r²SCAN+U+rVV10 predicts that MnB2I8 [C2/m] has a hole mass 16° off [10−1] of 0.68 m_0, a hole effective mass along the b axis of 1.1 m_0 and a hole mass 19° off [101] of 9.6 m_0.
r²SCAN gives KCu7CdO2(SeO3)2Cl9 [C2/m] a hole effective mass along the b axis of 2.5 m_0 and an a-axis hole effective mass of 6.1 m_0.